formula	space group	method	result
ScAlB4	Cmmm	r2SCAN	intraband plasma frequency 4.32 eV; rms band velocity at the Fermi level 6.93 ×10⁵ m/s; ρλ 19.6 ×10⁻¹⁶ Ω m²; lowest plasma frequency ωp 3.33 eV; Drude plasma energy (maximum over directions) 5.82 eV; figure of merit ρλ along the optimal transport axis 11.4 ×10⁻¹⁶ Ω m²
AgNiPdF6	P42nm	r2SCAN+U	intraband plasma frequency 0.68 eV; rms band velocity at the Fermi level 1.09 ×10⁵ m/s; ρλ 124 ×10⁻¹⁶ Ω m²; lowest plasma frequency ωp 0.16 eV; Drude plasma energy (maximum over directions) 0.82 eV; figure of merit ρλ along the optimal transport axis 84.5 ×10⁻¹⁶ Ω m²
IrMnCrGe	No. 216	r2SCAN	intraband plasma frequency 2.55 eV; rms band velocity at the Fermi level 2.57 ×10⁵ m/s; ρλ 24.9 ×10⁻¹⁶ Ω m²; current spin polarisation P 37 %
In3Te4	No. 12	r2SCAN+rVV10	intraband plasma frequency 2.61 eV; rms band velocity at the Fermi level 6.17 ×10⁵ m/s; ρλ 47.0 ×10⁻¹⁶ Ω m²; lowest plasma frequency ωp 1.53 eV; Drude plasma energy (maximum over directions) 3.23 eV; figure of merit ρλ along the optimal transport axis 30.9 ×10⁻¹⁶ Ω m²